- monoclinic Lu<sub>2</sub>Cr<sub>2</sub>C<sub>3</sub> (C2/m), (100) surface, Lu-terminated, with Cr beneath: r²SCAN work function 3.69 eV
- cubic LuRh<sub>3</sub>B (Pm-3m), (111) surface, LuRh<sub>3</sub>-terminated, with B beneath: r²SCAN work function 4.49 eV
- Cu5Cr2O10 (P-1), (100) surface, ending in Cu over O: r²SCAN work function 5.55 eV
- L10 FeNi (P4/mmm), (100) surface, terminated by half a layer of Ni, with Fe beneath: r²SCAN work function 4.26 eV
- tetragonal PdO<sub>2</sub> (P4<sub>2</sub>/mnm), (310) surface, O-terminated, with half a layer of Pd, O and O beneath: r²SCAN work function 7.19 eV
- tetragonal TiNb<sub>5</sub>Ir<sub>2</sub> (P-4m2), (100) surface, TiNbIr-terminated, with Nb beneath: r²SCAN work function 4.34 eV
- trigonal Ni<sub>2</sub>Pt<sub>7</sub> (P-31m), (10-11) surface, NiPt<sub>2</sub>-terminated, with 3 Pt beneath: r²SCAN work function 5.22 eV
- hexagonal Zr<sub>2</sub>Fe<sub>3</sub>Si (P6<sub>3</sub>/mmc), (10-12) surface, Zr-terminated, with 2 Fe, Zr and Fe beneath: r²SCAN work function 3.42 eV
- tetragonal LiPd<sub>2</sub>Tl (I4/mmm), (001) surface, terminated by half a layer of LiTl, with 2 Pd beneath: r²SCAN work function 3.59 eV
- orthorhombic Ni<sub>3</sub>VTe<sub>2</sub>Se<sub>2</sub> (Cmm2), (110) surface, terminated by half a layer of Ni, with Te beneath: r²SCAN work function 4.91 eV
- Co2RhPt (P4/mmm), (111) surface, ending in Co2RhPt over Co2RhPt: r²SCAN work function 4.98 eV
- B2 IrAl, (100) surface, terminated by half a layer of Al, with Ir beneath: r²SCAN work function 4.16 eV